DFT results

Calculations on a 2D sheet of Al₂SeS with r2SCAN+D3(BJ) yield an E_form of -0.88 eV atom⁻¹.

Calculations on SiO₂ (silicon(IV) oxide) (I4₁/amd) with PBEsol+D3 yield an E_form of -2.85 eV atom⁻¹. In the lab, SiO2 (crII) shows a formation enthalpy of -910.7 kJ/mol, or -3.1463 eV/atom (298.15 K).

Calculations on Hg₂SSe (R3m) with LDA (remark: doubtful: it includes the strain energy of another functional's geometry) yield an E_form of -0.24 eV atom⁻¹.

Calculations on Mg₃Si₂GeP₆ (P31m) with PBEsol yield an E_form of -0.18 eV atom⁻¹.

With PBE, we obtain for NaNbO3 (Pm-3m) (remark: doubtful: it includes the strain energy of another functional's geometry) an E_form of -2.49 eV atom⁻¹. Experimentally, NaNbO3 (rhombic, Pbcm) has a formation enthalpy of -1325 kJ/mol (298 K).

Calculations on V₂Mo₄TlO₁₇ (P-3m1) with PBE+U yield an E_form of -2.04 eV atom⁻¹.

Calculations on Sr2TiGeO6 (Fm-3m) with r2SCAN yield an E_form of -3.02 eV atom⁻¹.

With PBEsol, we obtain for TaSSe (P-6m2) (remark: doubtful: it includes the strain energy of another functional's geometry) an E_form of -0.97 eV atom⁻¹.

With PBE, we obtain for Dy4FeNi2Si12 (Pmm2) an E_form of -0.56 eV atom⁻¹.

With LDA, we obtain for Ga₂Al₃Sb₅ (R3m) an E_form of -0.13 eV atom⁻¹.

Calculations on Al₄AsP₃ (P-43m) with r2SCAN yield an E_form of -0.71 eV atom⁻¹.

Calculations on In₅P₂As₂Sb (R3m) with PBE yield an E_form of -0.18 eV atom⁻¹.

Calculations on NiCo₂Si₂ (P3m1) with PBE yield an E_form of -0.35 eV atom⁻¹.

Calculations on InGaS₃ (P6₃/mmc) with WC (remark: doubtful: it includes the strain energy of another functional's geometry) yield an E_form of -0.50 eV atom⁻¹.

Calculations on Sn₇C (P3m1) with PBEsol yield an E_form of 0.48 eV atom⁻¹.

Calculations on CdSnO₂ (Imma) with r2SCAN (remark: doubtful: it includes the strain energy of another functional's geometry) yield an E_form of -1.17 eV atom⁻¹.